Crystal; Method; Remark; Result
Y3Au on amorphous HfO2; r2SCAN meta-GGA; "a learned potential made the glass; this method failed a lab check: effective work function on HfO₂"; effective work function 3.23 eV
hexagonal YSi2(11-20)/AgInS2(101) stack; r2SCAN+rVV10; -; "shortest distance across 2.30 Å; interface dipole -1.02 eV"
interface between Ni(001) and baddeleyite-structured ZrO2(−111); r2SCAN+rVV10; -; spacing 1.48 Å
Li2S(111) on a BaSnO3(100) substrate, lattice match 2; r2SCAN+rVV10 with HSE06 band edges; -; "valence offset (film less substrate) 1.01 eV; conduction offset (film less substrate) 2.75 eV"
Pm-3m ScPt(110) on P21/m V2O5(001); r2SCAN+rVV10; -; "shortest distance across 1.96 Å; interface dipole -3.45 eV"
interface between Mg(0001) and ZrN(001); r2SCAN+rVV10; -; "work of separation 1.31 J/m²; work of adhesion (at most twice the metal's surface energy) 1.31 J/m²; contact angle 11.2 degrees; spacing 2.46 Å"
Ag2SO4(001)/BaSnO3(100) stack, lattice match 3; r2SCAN+rVV10; -; "work of separation 0.953 J/m²; shortest distance across 2.14 Å; interface dipole 0.909 eV"
LaYO3(100)/Sr3P4(100) stack; r2SCAN+rVV10; -; "shortest distance across 2.44 Å; interface dipole -1.44 eV"
MgAl2O4(111) on a BiNbO4(010) substrate; r2SCAN+rVV10 with HSE06 band edges; -; "valence offset (film less substrate) -0.727 eV; conduction offset (film less substrate) 2.40 eV"
MgSe(100) on a SiGe(110) substrate, lattice match 2; r2SCAN+rVV10 with HSE06 band edges; -; "valence offset (film less substrate) -1.63 eV; conduction offset (film less substrate) -0.0966 eV"
SrTiO3(100) on a PbI2(0001) [4H polytype] substrate; r2SCAN+rVV10 with HSE06 band edges; -; "valence offset (film less substrate) 1.67 eV; conduction offset (film less substrate) 2.81 eV"
V2MoO8(010) on a KPrS2(10-14) substrate; r2SCAN+rVV10 with HSE06 band edges; 4f levels left out; "valence offset (film less substrate) -2.04 eV; conduction offset (film less substrate) -3.16 eV"